We ran MACE-MPA-0 (machine-learned potential) on Ba2ZrTiO6 (P4mm) (starting from the P4mm structure) and found that its heat of formation is -3.3 eV per atom.
When MgTiNi2Bi2 (R3m) (-1% biaxial strain in the (0001) plane) is calculated with PET-MAD-S 1.6 (machine-learned potential), the average volume per atom is 19 A^3/atom.
When Rb4VS4 (P-43m) (-1% (110) biaxial strain) is calculated with MACE-MPA-0 (machine-learned potential), the strain energy is 0.331 meV/atom and the mean in-plane stress σ_∥ (positive = tensile) is -0.173 GPa.
We ran CHGNet 0.3.0 (machine-learned potential) on SnOS (P213) and found that its Hill shear modulus is 35.51 GPa, its Young's modulus (Voigt–Reuss–Hill average) is 95.80 GPa, its stiffness matrix element C11 is 151.4 GPa, its stiffness matrix element C12 is 82.63 GPa, its stiffness matrix element C44 is 36.28 GPa and its Poisson's ratio from the Hill-averaged bulk and shear moduli is 0.349.